r2SCAN+rVV10//rev-vdW-DF2 gives the elementary step HI_ad → H_ad + I_ad on the Ru(0001) surface in the presence of 2.9 coadsorbed CH2CHCH2 per nm² (1.02 nm² surface supercell) (remark: the same calculation in rev-vdW-DF2 missed its lab check on clean surfaces' barriers; any barrier to entering the layer is left out) an energy of the transition state relative to the gas-phase reactant of -0.68 eV. rev-vdW-DF2 gives the reaction chd* → cyclo[CH2CHCHCHCHCH]* + H* on Mo(110) precovered with 2.3 (Cp) per nm² (1.75 nm² cell, chd: 1,3-cyclohexadiene) (remark: this method missed its lab check on clean surfaces' barriers; any barrier to entering the layer is left out) an energy of the transition state relative to the gas-phase reactant of -2.00 eV.